Computed values

| Crystal | Symmetry | System | Functional | Remark | Result |
|---|---|---|---|---|---|
| Nb2VW | No. 123 | neutral vanadium-on-Nb antisite defect, 32-atom cell | hybrid DFT (HSE06) | not the ground state; doubtful | density of states N(E) averaged over approximately E_F ± 0.4 eV 1.055 states/eV per atom |
| Heusler MnFe2Al | No. 225 | Ni_Mn, 1 in 8 | DFT (r2SCAN) | not the ground state | density of states N(E) averaged over approximately E_F ± 0.4 eV 0.983 states/eV per atom; spin polarization P close to the Fermi level -52.44 %; total spin moment per cell 60.35 Bohr magnetons; max. atomic spin moment m_s 2.818 Bohr magnetons |
| HfIr2Ga | Fmmm | - | DFT (r2SCAN) | - | density of states N(E) averaged over approximately E_F ± 0.4 eV 0.211 states/eV per atom; polycrystalline shear modulus in the Voigt-Reuss-Hill approximation 99.25 GPa; Young's modulus E in the Hill approximation 261.2 GPa; Poisson's ratio from the Hill-averaged bulk and shear moduli 0.316; longitudinal wave velocity of the polycrystalline aggregate 4.678 km s⁻¹; S-wave velocity of the polycrystalline material 2.426 km s⁻¹ |
| Nb5Al | C2/m | Ga substituting for Al, 1 in 4 | hybrid DFT (HSE06) | - | density of states N(E) averaged over approximately E_F ± 0.4 eV 0.733 states/eV per atom |
| Ca2Ir4Ga3Al | No. 115 | - | optB88-vdW | - | density of states N(E) averaged over approximately E_F ± 0.4 eV 0.391 states/eV per atom |
| Ta4RuRh3Ga2Al2 | No. 44 | - | hybrid DFT (HSE06) | - | density of states N(E) averaged over approximately E_F ± 0.4 eV 0.331 states/eV per atom; E_mix (ref. Ta2Rh2GaAl and Ta2Ru2GaAl, both P-6m2) -15.66 meV/atom |
| MgNi2AsO6 | No. 146 | Te_As, 1 in 4 | OFR2 | - | density of states N(E) averaged over approximately E_F ± 0.4 eV 0.211 states/eV per atom; spin polarization P close to the Fermi level 98.73 %; total spin moment per cell 13 Bohr magnetons; max. atomic spin moment m_s 1.507 Bohr magnetons |
| Au2GaSn2 | No. 36 | Al_Ga, 1 in 6 | r²SCAN+D3(BJ) | - | density of states N(E) averaged over approximately E_F ± 0.4 eV 0.267 states/eV per atom |